Task: estimate the BLYP result for I substituting for Se in Bi4SeS (P-3m1) (1 in 6) (remark: doubtful: it includes the strain energy of another functional's geometry).
Answer: substitution energy -0.94 eV

Task: estimate the DFT (r2SCAN) result for Sb substituting for Ir in NbIr (P4/mmm) (1 in 16) (remark: doubtful).
Answer: substitution energy 0.60 eV

Q: What does DFT (LDA) give for a B-on-Si substitution (B(Si)) (next to 1 Ge and 3 Si) in ordered Ge0.4Si0.6 (I4_1) (1 in 24) (remark: doubtful: it includes the strain energy of another functional's geometry)?
A: The substitution energy is 0.71 eV.

Task: estimate the vdW-DF-cx result for an In-on-Mg substitution (In(Mg)) (14-fold site) in Ca2Mg3Y intermetallic (P4/mmm) (1 in 12) (remark: doubtful: it includes the strain energy of another functional's geometry).
Answer: substitution energy -1.14 eV